Computed values

SrTiN₂(001) grown on In₂Si₂O₇(110); r²SCAN+rVV10 with HSE06 band edges; valence band offset of SrTiN₂ with respect to In₂Si₂O₇ 2.80 eV; conduction band offset of SrTiN₂ with respect to In₂Si₂O₇ -0.06 eV
film of Ir on α-Ga₂O₃(0001); r2SCAN; interface energy E_int 2.57 J m-2